First-principles data

We ran r2SCAN+rVV10 on non-crystalline aluminum hafnium lutetium oxide (Al0.74Hf0.16Lu0.1O1.58) (remark: a learned potential made the glass) and found that its isochoric specific heat capacity from harmonic phonons at 100 K is 0.159 J/(g K), its isochoric specific heat capacity from harmonic phonons at 150 K is 0.262 J/(g K), its isochoric specific heat capacity from harmonic phonons at 200 K is 0.350 J/(g K), its isochoric specific heat capacity from harmonic phonons at 250 K is 0.422 J/(g K), its isochoric specific heat capacity from harmonic phonons at 300 K is 0.478 J/(g K) and its isochoric specific heat capacity from harmonic phonons at 400 K is 0.554 J/(g K).
When amorphous Si70Ca30 oxide is calculated with r2SCAN+rVV10 (remark: a learned potential made the glass), the isochoric specific heat capacity from harmonic phonons at 100 K is 0.288 J/(g K), the isochoric specific heat capacity from harmonic phonons at 150 K is 0.439 J/(g K), the isochoric specific heat capacity from harmonic phonons at 200 K is 0.559 J/(g K), the isochoric specific heat capacity from harmonic phonons at 250 K is 0.656 J/(g K), the isochoric specific heat capacity from harmonic phonons at 300 K is 0.734 J/(g K) and the isochoric specific heat capacity from harmonic phonons at 400 K is 0.852 J/(g K).